DFT results

LAK with a full core hole on r2SCAN geometries predicts that an O atom (neighbours Ga at 1.86 Å (which has 4 O), Ga at 1.87 Å (4 O), In at 2.17 Å (6 O)) in amorphous indium gallium oxide with an atomic In:Ga ratio of 1:5 (undefected host, quenched structure no. 8, broadening width 1 eV, energies corrected to reproduce the experimental peak in ZnO) (remark: not checked against measurements; a learned potential made the glass) has an O K-edge XAS peak cross-section (1st of 4 peaks) of 0.95 Mb, an O K-edge absorption cross section at the 2nd of 4 peaks of 0.99 Mb, an O K-edge XAS peak height (absolute cross section, 3rd of 4 peaks) of 0.38 Mb and an O K-edge XAS intensity at the top of peak 4 of 4 (as a cross section) of 0.32 Mb.